Simulation summary

Formula; System; Method; Remark; net GPC (Cu, 300 °C) [atoms/nm²]
Cu grown by thermal ALD on Cu(111) from Cu(dmap)2/(CH3)2NNH2; doses: 10 Pa for 2 s then 100 Pa for 10 s, with 5 s purges, dmap: 1-dimethylamino-2-propoxide; a mean-field microkinetic model on r²SCAN+rVV10//rev-vdW-DF2 (worse than guessing on published processes); "this model missed its lab check; deposition by the precursor itself is probably false at low temperatures; the precursor already loosens a ligand as it lands; the model has no sink for the precursor's carbon, so any that stays limits growth; unlimited, CVD-like growth from an endless supply of gas"; 77000